First-principles data

Task: estimate the DFT (LDA) result for wurtzite AlN with Mg on 16.7% of the cation sites and Zr on 16.7% of the cation sites (stress-free, one quasi-random Al32Mg8Zr8N48 cell) (remark: the same calculation in r2SCAN+rVV10 missed its lab check).
Answer: k_t² 20.9 %

Q: What does r2SCAN+rVV10 give for GaN (wurtzite), Mg content 8.33% and Zr content 8.33% of cation sites ((0001) growth plane, +2% biaxial strain, disorder represented by a single quasi-random Ga$_{40}$Mg$_{4}$Zr$_{4}$N$_{48}$ supercell) (remark: not checked against measurements)?
A: The k_t² is 7.2 %.

Q: What does r2SCAN+rVV10 give for wurtzite AlN with Sc on 50% of the cation sites (stress-free, one quasi-random Al24Sc24N48 cell) (remark: this method missed its lab check)?
A: The k_t² is 43.9 %.

Q: What does DFT (LDA) give for wurtzite GaN doped with 16.7% B on the cation sites ((0001) growth plane, 0% biaxial strain, disorder represented by a single quasi-random Ga$_{40}$B$_{8}$N$_{48}$ supercell) (remark: not checked against measurements; functionals disagree widely)?
A: The k_t² is 3.6 %.

Q: What does r2SCAN+rVV10 give for AlN (wurtzite), Ca content 8.33% and Si content 8.33% of cation sites (0 GPa, Al$_{40}$Ca$_{4}$Si$_{4}$N$_{48}$ quasirandom supercell, single configuration) (remark: this method missed its lab check)?
A: The k_t² is 7.3 %.

Task: estimate the r2SCAN+rVV10 result for wurtzite Al$_{0.75}$Sc$_{0.25}$N doped with 16.7% Ga on the cation sites ((0001) growth plane, +2% biaxial strain, disorder represented by a single quasi-random Al$_{28}$Sc$_{12}$Ga$_{8}$N$_{48}$ supercell) (remark: this method missed its lab check).
Answer: k_t² 21.1 %

Q: What does DFT-r2SCAN give for AlN (wurtzite), Be content 4.17% and Ge content 4.17% of cation sites (0 GPa, Al$_{44}$Be$_{2}$Ge$_{2}$N$_{48}$ quasirandom supercell, single configuration) (remark: the same calculation in r2SCAN+rVV10 missed its lab check)?
A: The k_t² is 5.7 %.

Task: estimate the DFT (LDA) result for oxygen-doped wurtzite Al$_{0.75}$Sc$_{0.25}$N (6.25% of the anion sites) with 2.08% compensating cation vacancies ((0001) growth plane, +1% biaxial strain, disorder represented by a single quasi-random Al$_{35}$Sc$_{12}$N$_{45}$O$_{3}$ supercell) (remark: the same calculation in r2SCAN+rVV10 missed its lab check).
Answer: k_t² 21.9 %

Q: What does DFT-PBEsol give for (Mg, Zr)-codoped wurtzite AlN (25% and 25% of cation sites, respectively) with the dopants ordered into continuous columns parallel to c (Al$_{24}$Mg$_{12}$Zr$_{12}$N$_{48}$ supercell, zero stress) (remark: the same calculation in r2SCAN+rVV10 missed its lab check)?
A: The k_t² is 23.2 %.

Q: What does DFT (LDA) give for AlN (wurtzite), Zn content 4.17% and Hf content 4.17% of cation sites (0 GPa, Al$_{44}$Zn$_{2}$Hf$_{2}$N$_{48}$ quasirandom supercell, single configuration) (remark: the same calculation in r2SCAN+rVV10 missed its lab check)?
A: The k_t² is 9.2 %.

Q: What does DFT (LDA) give for wurtzite GaN with Ca on 16.7% of the cation sites and Nb on 8.33% of the cation sites (stress-free, one quasi-random Ga36Ca8Nb4N48 cell) (remark: not checked against measurements)?
A: The k_t² is 4.6 %.

Task: estimate the DFT-r2SCAN result for AlN (wurtzite), Ca content 8.33% and Si content 8.33% of cation sites ((0001) growth plane, +2% biaxial strain, disorder represented by a single quasi-random Al$_{40}$Ca$_{4}$Si$_{4}$N$_{48}$ supercell) (remark: the same calculation in r2SCAN+rVV10 missed its lab check).
Answer: k_t² 11.8 %